Simulation summary

| Compound | Symmetry | Theory | Remark | ω_max(Γ) [1/cm] |
|---|---|---|---|---|
| KLuO2 | P63/mmc | MACE-MPA-0 (machine-learned potential) | without LO-TO splitting | 518 |
| ZrTeSe4 | P2/m | SevenNet-0+D3(BJ) (machine-learned potential) | without LO-TO splitting | 221 |
| trigonal Ir3Mg2Sb | P-3m1 | SevenNet-0 (machine-learned potential) | without LO-TO splitting | 319 |
| trigonal IO6RhSr | P312 | MACE-MPA-0 (machine-learned potential) | without LO-TO splitting | 595 |
| YTaN2 | Pnma | DFT (PBEsol) | without LO-TO splitting | 716 |
| Ba2Au5Ga | I4mm | DFT (PBEsol) | without LO-TO splitting | 187 |
| tetragonal AlSiTa4 | I422 | MACE-MPA-0 (machine-learned potential) | without LO-TO splitting | 420 |
| tetragonal Al2Au7Cu | I4/mmm | PET-OMAD-S (machine-learned potential) | doubtful: it relaxed to a cell whose proportions differ from the given one's by over 8%; without LO-TO splitting | 323 |
| trigonal Br6KNaTe | P312 | DFT (PBEsol) | without LO-TO splitting | 198 |
| monoclinic Ag2AlMn2S6 | C2/m | MACE-MPA-0 (machine-learned potential) | without LO-TO splitting | 355 |
| monoclinic F3GeK | P21/m | DFT (PBEsol) | without LO-TO splitting | 545 |
| tetragonal MgRh2W | P4/mmm | DFT (PBEsol) | without LO-TO splitting | 290 |